With PBE0-D3(BJ)/SMD//B3LYP-D4, we obtain for the reaction HF + GeH(GeH₃)(SiH₃)₂ → GeF(GeH₃)(SiH₃)₂ + H₂ in aqueous solution (1 mol dm⁻³ in pure water, undissociated forms, no explicit solvent) (remark: checked against only a few measurements; the continuum hydrates HF too weakly) a reaction Gibbs energy Δ_rG at 25 °C of -9.7 kJ/mol.

Calculations on a Cl atom (bonded to Al, and to Ge of the surface) of intact adsorbed AlCl3 on clean Ge(100)-p(2×2) surface with asymmetric dimers (adsorption density 0.78 nm⁻²) with r2SCAN ΔSCF on r2SCAN+rVV10 geometries (remark: its lab check passed, but had no case like this) yield a Cl 2p3/2 core-level binding energy (CLBE, from the surface's pre-adsorption vacuum level, aligned to one measured peak) of 204.00 eV.

With r2SCAN+rVV10, we obtain for the etch step (*N)2(*NH)SiCl + HF(g) + HF(g) → (*N)(*NH)SiClF + *NH + HF(g) (HF breaking the Si-N back bond (to *N), with a second HF as the proton's relay) on β-Si₃N₄(0001) slab covered with 6.0 Cl/nm² and 6.0 NH/nm² (cell area 1.50 nm²) (remark: not checked against measurements; a better way to the gas may need less) a desorption energy of the gas-phase product of 0.24 eV.

With r2SCAN, we obtain for an O atom (bonded to 1 In and 3 Zn; 2.17 Å from the defect) at an O vacancy holding two H (charge +2; as one H on metal and a hydroxyl; the missing O was bonded to 1 In and 3 Zn; nearest metals In at 1.9 Å, Zn at 2.2 Å, Zn at 2.2 Å, Zn at 2.3 Å and In at 3.3 Å) in indium zinc oxide (amorphous, 1 In per 3 Zn) (remark: such values missed their lab check; a learned potential made the glass) an electric quadrupole coupling constant C_Q of the O-17 nucleus of -1.99 MHz and an electric-field-gradient (EFG) asymmetry η of 0.35.

With harmonic transition-state theory on r2SCAN+rVV10//rev-vdW-DF2, we obtain for CCCHCO* → CHCC* + CO* on Ir(100) (remark: the same calculation in rev-vdW-DF2 missed its lab check on barriers) a log10 of the forward rate constant in s⁻¹ at 200 °C of 5.1, a log10 of the forward rate constant in s⁻¹ at 300 °C of 6.6, a log10 of the forward rate constant in s⁻¹ at 400 °C of 7.7 and a base-10 logarithm of the per-site reverse rate constant in s⁻¹ at 300 °C and unit coverages of 1.3.

Calculations on an O atom (neighbours Zn at 1.94 Å (which has 4 O), Zn at 2.00 Å (4 O), Zn at 2.09 Å (5 O), In at 2.17 Å (5 O)) in amorphous In-Zn oxide (In:Zn = 1:5) (defect-free, quenched sample 2, 1 eV broadening, energy scale calibrated to ZnO's measured peak) with r2SCAN with half a core hole (remark: such values missed their lab check; a learned potential made the glass) yield a X-ray absorption onset E_onset at the O K edge (0.25 Mb criterion) of 531.29 eV, a center of gravity of the O K-edge absorption from 528 to 548 eV of 538.87 eV, an O K-edge XANES peak energy (peak 1 of 3) of 533.9 eV, a position of the 2nd of 3 oxygen K-edge absorption peaks of 537.0 eV and a position of the 3rd of 3 oxygen K-edge X-ray absorption peaks of 541.0 eV.

Calculations on an excess boron atom in a-Ti₃₇Al₂₇C₃₆ (in one cell, at the most stable site, with nearby atoms C 1.63, Ti 2.32, Ti 2.35, Ti 2.36, Ti 2.38, Ti 2.43, Ti 2.48 Å away) with r2SCAN (remark: a most stable site has a host atom moved to another place, and a lower one may have been missed; a learned potential made the glass) yield a B vib. freq. (lowest of 3, fixed host) of 409 cm⁻¹, a frozen-host B vibrational frequency ν_2 (second of three in ascending order) of 522 cm⁻¹ and a wavenumber of the highest of three localised boron modes in a rigid host of 665 cm⁻¹.

With r2SCAN+rVV10, we obtain for the reaction Si-O + HBr → Si-Br + H-O of one molecule with one Si-O bond in amorphous SiOCN with 11% H (modelled as Si40O40N18C10H14) (at one 1.63 Å bond picked for a low transition state, with the attacked Si bonded to 4 O, and the leaving O to 2 Si at an angle of 144° to the bond, with the molecule beside it, before it reacts) (remark: the glass is a bond-switching model) a leaving-group distance d(Si–O_lg) at the attacked Si of 1.63 Å, a distance of the molecule's bromine atom from the attacked silicon atom of 4.31 Å, a d(Br_molecule–H_transferred) of 1.44 Å and an O(leaving)–H(transferred) distance of 5.15 Å.

Calculations on a Ga atom (with a share of the trapped electrons; neighbours O at 1.85, 1.87 and 1.89 Å; nearest metal Ga at 2.46 Å; 1.64 Å from the defect) at an O vacancy with one H 2.2 Å away (charge -1; as H on metal; the missing O was bonded to 2 Ga and 2 Zn; the metals nearest to the vacant site are Ga at 1.4 Å, Ga at 1.6 Å, Zn at 2.1 Å, Zn at 2.6 Å and Zn at 2.7 Å) in gallium zinc oxide (amorphous, 1 Ga per 1 Zn) with LAK on r2SCAN geometries (remark: such values missed their lab check; a learned potential made the glass; metals trap two of the electrons; the sign means little, as η is near 1) yield a ⁷¹Ga quadrupole coupling C_Q (eQV_zz/h) of 20.6 MHz and an electric-field-gradient (EFG) asymmetry η of 0.96.

Calculations on the reaction MoH2(EtCp)2* + O* → MoH2(EtCp)* + cyclo[C(CH2CH3)(O)CHCHCHCH]* on Mo(110) with harmonic transition-state theory on r2SCAN+rVV10//rev-vdW-DF2 (remark: the same calculation in rev-vdW-DF2 missed its lab check on barriers; an adsorbate's ring lies on the surface, and has nearly left its metal; the saddle is only one stage's, and another may be higher; the barrier may be too low, as DFT didn't follow the whole path; DFT didn't follow the whole path) yield a common logarithm of the rate constant of the forward reaction in s⁻¹ per site, at 200 °C and unit coverages of -9.5, a common logarithm of the rate constant of the forward reaction in s⁻¹ per site, at 300 °C and unit coverages of -5.7 and a common logarithm of the rate constant of the forward reaction in s⁻¹ per site, at 400 °C and unit coverages of -3.0.

Calculations on a substrate-free Hf₀.₅Zr₀.₅O₂ film 5 cation layers thick, cut parallel to the (211) plane of the antipolar Pbca crystal (orientation given for a 10.0 Å × 5.2 Å × 5.1 Å cell, alternating hafnium and zirconium planes, biaxial strain ε = +3%, bare surfaces) with r2SCAN+rVV10 (remark: not checked against measurements) yield a σ_11 for bulk material strained to match the film (axis 1 along the 7.50 Å in-plane cell edge, tension positive) of 10.53 GPa, an in-plane normal stress of the equally strained bulk transverse to the 7.50 Å lattice vector (positive in tension) of 11.02 GPa and an absolute off-diagonal in-plane stress σ_xy of the equally strained bulk crystal (x ∥ 7.50 Å lattice vector) of 0.93 GPa.

With r2SCAN ΔSCF on r2SCAN+rVV10 geometries, we obtain for an Al atom (bonded to 2 C and Cl, and to N of the surface) of intact adsorbed AlMe2Cl on bare GaN(10-10) (coverage 1.01 per nm²) (remark: not checked against measurements; at best metastable, as a reacted form is lower) a chemical shift of the aluminum 2p3/2 binding energy relative to aluminum bound to 2 C and Cl in vapour-phase dimethylaluminium chloride of -2.54 eV, an initial-state part of the Al 2p3/2 binding-energy shift relative to Al bonded to 2 C and Cl in gas-phase AlMe2Cl of -0.93 eV and a ΔE_FS(Al 2p3/2) vs. Al(2 C, Cl) in AlMe2Cl(g) of -1.61 eV.

With r2SCAN on r2SCAN+rVV10 geometries, we obtain for the reaction As-As + HF → As-F + H-As of one molecule with one As-As bond in As₂Se₃ (amorphous) (at one 2.57 Å bond picked for a low product, with the attacked As bonded to 2 Se and 1 As, and the leaving As to 2 Se and 1 As at angles of 97° and 98° to the bond) (remark: not checked against measurements; a learned potential made the glass) a ΔE(free molecule + empty glass → pre-reaction complex) of -0.19 eV.

With optB88-vdW//rev-vdW-DF2, we obtain for breakdown of CHC already adsorbed on Al-terminated Ni₂Al₃(101̄1) into CH* and adsorbed C (remark: not checked against measurements) a ΔE_r (each adsorbed species calculated separately) of -1.58 eV.

Calculations on an oxygen atom occupying a phosphorus lattice site adjacent to a silicon atom occupying an indium lattice site (OP–SiIn) in InP (indium phosphide) (charge +2, Cs symmetry, local vibrational mode: the 4th highest of 7 found about its light atoms) with r2SCAN (remark: the defect has a further local mode, which wasn't calculated; may lie within the host's longitudinal optical band) yield a harmonic frequency of 360 cm⁻¹, a harmonic wavenumber after ¹⁶O → ¹⁸O isotopic substitution of the defect's oxygen of 358 cm⁻¹ and a wavenumber ν̃ in the harmonic approximation (Si-30 replacing Si-28 on the defect's Si site) of 357 cm⁻¹.

Calculations on interstitial O in amorphous InGaZnO4 (cooled at 270 K/ps) (at a site where it rests at charge 0 as a peroxide ion, with O bonded to In at 2.15 Å, In at 2.21 Å, Zn at 2.36 Å, and O bonded to Zn at 1.99 Å, Zn at 2.12 Å) with r2SCAN (remark: a learned potential made the glass; not checked against measurements, and a related check on crystals missed; a single hole may be bound too weakly; one site in one model; a lower form of another sort isn't counted) yield a (0/−) thermodynamic transition level below the conduction band edge of 0.52 eV, a (−/2−) thermodynamic transition level below the conduction band edge of 0.96 eV, a (0/−) thermodynamic transition level above the valence band edge of 0.89 eV and a (−/2−) thermodynamic transition level above the valence band edge of 0.45 eV.